{"compound": "in-plane Zn diffusion in the Σ5 (210)/[001] symmetric tilt GB of BCC Mo", "method": "RPBE", "remark": "the same calculation in r2SCAN missed its lab check", "migration barrier of the pair of substitutional Zn and a vacancy on Mo sites (along [001]) [eV]": 2.29}